Calculated properties

crystal, symmetry, case, theory, result
RuSi2, Cmce, -, HSE06 hybrid DFT, calculated min. direct gap 1.14 eV; calculated energy gap including spin-orbit interaction 1.13 eV
Fe4Ni3, P-1, -, r2SCAN+rVV10, bulk modulus 195 GPa
CdZn3O4, Pmn21, -, r2SCAN meta-GGA, average volume per atom 12.8 Å3/atom
orthorhombic ZnGeN2, Pna2_1, (010) surface plane, band alignment in G0W0 (on r2SCAN's bands), ionisation energy of the most stable surface (G₀W₀) 7.39 eV
Be2SnGeP4, I-4, -, r2SCAN+rVV10, formation enthalpy -0.31 eV atom⁻¹
defect chalcopyrite MnGa2S4, -, "gap: HSE06, wavelength: 589, thickness: 500", r2SCAN meta-GGA, calculated EP at the smallest direct gap 0.81 eV
SrBiO3, P21/c, -, r2SCAN meta-GGA, electronic contribution to the dielectric constant from r2SCAN 6.99
YTh2, P-3m1, -, r2SCAN+D4, rigidity modulus 33 GPa; tensile modulus 82 GPa
Cd3Te2S, P3m1, "neutral cadmium vacancy (V_Cd), μ_Cd at the Cd-rich limit", r2SCAN+rVV10, E_f 2.32 eV
W2N3, Cm, interstitial F, r2SCAN meta-GGA, binding energy of an extra fluorine atom to the host lattice -1.31 eV; volume occupied by a single inserted F atom 9.3 Å³; net spin moment change of the simulation cell after inserting one fluorine atom 0.00 μ_B
BaAg2GeTe4, I-42m, -, r2SCAN meta-GGA, theoretical density 5.92 g/cm3; decomposition energy (negative if stable) 16 meV/atom; cohesive energy 3.20 eV atom⁻¹; D(EF) 0.03 per eV per atom
TlZn3GaO6, R3m, "neutral zinc vacancy (V_Zn), μ_Zn at the Zn-rich limit", r2SCAN meta-GGA, E_f 6.27 eV